formula & case & method & remark & result \\
\hline
free-standing ZrO2 slab (parent phase: polar orthorhombic Pca21, orientation: (111), cation layers: 5) & bare slab, polar direction along c & r²SCAN+rVV10 & this method missed its lab check & change from the bulk in the spacing between cation layers 1 and 2 (counted from the polarization's positive face) -0.6 %; change from the bulk in the spacing between cation layers 2 and 3 (counted from the polarization's positive face) 0.8 %; change from the bulk in the spacing between cation layers 3 and 4 (counted from the polarization's positive face) 0.6 %; change from the bulk in the spacing between cation layers 4 and 5 (counted from the polarization's positive face) 0.0 % \\
freestanding (-111)-oriented monoclinic Hf0.5Zr0.5O2 (P21/c) thin film with a thickness of 6 cation layers & ordering: alternating Hf/Zr planes, cell: 2×1, adsorbates: none & r²SCAN+rVV10 & this method missed its lab check & change from the bulk in the spacing between cation layers 1 and 2 (counted from the surface, mean of both faces) 0.5 %; change from the bulk in the spacing between cation layers 2 and 3 (counted from the surface, mean of both faces) 0.2 %; change from the bulk in the spacing between cation layers 3 and 4 (counted from the surface, mean of both faces) 0.2 % \\
free-standing HfO2 slab (parent phase: polar orthorhombic Pca21, orientation: (001), cation layers: 6) & polar axis [001], clean surfaces, cell relaxed in plane, unrelaxed areas, surfaces named by the polarization before relaxation & r²SCAN+rVV10 & this method missed its lab check; the film left that phase as it relaxed, and what it became depends on the search & change from the bulk in the spacing between cation layers 1 and 2 (counted from the polarization's positive face) 3.1 %; change from the bulk in the spacing between cation layers 2 and 3 (counted from the polarization's positive face) 7.3 %; change from the bulk in the spacing between cation layers 3 and 4 (counted from the polarization's positive face) 3.9 %; change from the bulk in the spacing between cation layers 4 and 5 (counted from the polarization's positive face) 7.3 %; change from the bulk in the spacing between cation layers 5 and 6 (counted from the polarization's positive face) 3.1 % \\